Computed values

## gas-phase reaction BaH2 → BaH + H
PBE0-D3(BJ) results
remark: not checked against measurements
DH_298 (bond dissociation enthalpy): 231.2 kJ mol⁻¹
reaction entropy change at 298 K, 1 bar: 93 J/(mol K)

## the gas-phase reaction Cr(CO)5(NH3) → Cr(CO)4(NH3) + CO
r2SCAN-D4//PBE0-D3(BJ) results
remark: this method missed its lab check
DH_298 (bond dissociation enthalpy): 168.0 kJ mol⁻¹

## gas-phase reaction AgH → Ag + H
PBE0-D3(BJ) results
remark: not checked against measurements
DH_298 (bond dissociation enthalpy): 214.6 kJ mol⁻¹
reaction entropy change at 298 K, 1 bar: 83 J/(mol K)

## gas-phase reaction Ir(MeCp)(chd) → Ir(chd) + MeCp, chd: 1,3-cyclohexadiene
CCSD(T)//PBE0-D3(BJ) results
remark: not checked against measurements
DH_298 (bond dissociation enthalpy): 524.6 kJ mol⁻¹

## gas-phase reaction SnF4(OMe2) → SnF4 + Me2O
ωB97M(2)//PBE0-D3(BJ) results
remark: not checked against measurements
DH_298 (bond dissociation enthalpy): 87.8 kJ mol⁻¹

## gas-phase reaction InCl2(NHMe) → InCl2 + NHMe
r2SCAN-D4//PBE0-D3(BJ) results
remark: not checked against measurements
DH_298 (bond dissociation enthalpy): 228.8 kJ mol⁻¹

## gas-phase reaction GaMe2(tBu) → GaMe2 + tBu
ωB97M-V//PBE0-D3(BJ) results
remark: not checked against measurements
DH_298 (bond dissociation enthalpy): 266.4 kJ mol⁻¹
ΔG (298 K, 1 bar): 214 kJ mol⁻¹
ΔG (500 K, 1 bar): 177 kJ mol⁻¹
ΔG (700 K, 1 bar): 141 kJ mol⁻¹

## gas-phase reaction Sn(NEtMe)4 → Sn(NEtMe)3 + NEtMe
ωB97M(2)//PBE0-D3(BJ) results
remark: not checked against measurements
DH_298 (bond dissociation enthalpy): 248.0 kJ mol⁻¹

## the gas-phase reaction HfI4 → HfI3 + I
ωB97M-V//PBE0-D3(BJ) results
remark: not checked against measurements
DH_298 (bond dissociation enthalpy): 336.5 kJ mol⁻¹
ΔG (298 K, 1 bar): 292 kJ mol⁻¹
ΔG (500 K, 1 bar): 260 kJ mol⁻¹
ΔG (700 K, 1 bar): 228 kJ mol⁻¹

## gas-phase reaction GeH3Br → GeH3 + Br
PBE0-D3(BJ) results
DH_298 (bond dissociation enthalpy): 340.0 kJ mol⁻¹
reaction entropy change at 298 K, 1 bar: 129 J/(mol K)

## the gas-phase reaction Zr(OMe)4(C2H4) → Zr(OMe)4 + C2H4
r2SCAN-D4//PBE0-D3(BJ) results
remark: not checked against measurements; a ligand is only loosely held
DH_298 (bond dissociation enthalpy): 11.8 kJ mol⁻¹

## gas-phase reaction SbCl3(NH3) → SbCl3 + NH3
CCSD(T)//PBE0-D3(BJ) results
remark: not checked against measurements
DH_298 (bond dissociation enthalpy): 36.8 kJ mol⁻¹

## gas-phase reaction SnCpMe3 → SnCpMe2 + Me
ωB97M(2)//PBE0-D3(BJ) results
DH_298 (bond dissociation enthalpy): 291.5 kJ mol⁻¹

## gas-phase reaction LaCl2(NEt2) → LaCl2 + NEt2
r2SCAN-D4//PBE0-D3(BJ) results
remark: not checked against measurements
DH_298 (bond dissociation enthalpy): 344.6 kJ mol⁻¹

## gas-phase reaction Ru(CO)3(tBu-dad) → Ru(CO)2(tBu-dad) + CO, tBu-dad: 1,4-di-tert-butyl-1,4-diazabutadiene
PBE0-D3(BJ) results
remark: this method missed its lab check; the functionals disagree widely; a ground state's spin is unsure
DH_298 (bond dissociation enthalpy): 154.5 kJ mol⁻¹
reaction entropy change at 298 K, 1 bar: 166 J/(mol K)

## gas-phase reaction Fe(CO)4(PH3) → Fe(CO)4 + PH3
CCSD(T)//PBE0-D3(BJ) results
remark: a ground state's spin is unsure; the program warned about an electronic state; a large T1 diagnostic
DH_298 (bond dissociation enthalpy): 168.4 kJ mol⁻¹